Q: What does PET-MAD-S 1.6 (machine-learned potential) give for Zn5SSe4 (I-4m2)?
A: The lowest optical phonon frequency at Γ (imaginary shown as negative) is 55.46 cm-1, the Tr(κL)/3 at room temperature is 15.95 W m-1 K-1, the phonon thermal conductivity perpendicular to the c-axis at room temperature is 17.82 W m-1 K-1 and the κl,avg (300 K, no isotope scattering) is 16.69 W m-1 K-1.

Task: estimate the DFT-PBEsol result for Cd4Zn2Se5Te (P3m1, trigonal) (remark: without LO-TO splitting).
Answer: highest Γ-point phonon frequency 216 cm-1